Calculated properties

Calculations on Si7C (space group Pmm2, orthorhombic) with MS0 yield an average volume per atom of 17.3 Å³ per atom.
With DFT (r2SCAN), we obtain for Mg2Nb3O8 (space group C2/m, monoclinic) an average volume per atom of 11.7 Å³ per atom.
With PET-OMAD-S (machine-learned potential), we obtain for Ge2CdBi2 (space group I4/mmm, tetragonal) an average volume per atom of 24.9 Å³ per atom.
With r2SCAN+D3(BJ), we obtain for CaZnAsI (space group R-3m, rhombohedral) (+5.4% shear strain between [1-100] and [0001]) a calculated band gap of 1.05 eV.